Formula; Space group; Case; Theory; Remark; Isotropic hyperfine interaction with the ²⁹Si nucleus [MHz]; Anisotropic HF interaction constant b for ²⁹Si (defined by A∥ = a + 2b) [MHz]
4H-SiC; P6_3mc; Be(Si)–B(C) pair, 4H polytype, charge -2, spin 1/2, on the hexagonal site of Si and the quasi-cubic site of C, about Cs symmetry, nucleus: Si with 3 C at 1.89 to 1.91 Å and 1 B at 1.91 Å, 1.91 Å from the atom with the most spin, mean of 2 alike; PBEsol on HSE06 geometries; the isotropic part lacks core polarization; 14.8; -1.62
diamond cubic Si; Fd-3m; Bi on Si's site next to interstitial Si, charge 0, spin 1/2, about Cs symmetry, nucleus: Si with 4 Si at 2.29 to 2.36 Å, 3.69 Å from the atom with the most spin, mean of 2 alike; DFT-HSE06; the isotropic part lacks core polarization; -34.2; -1.64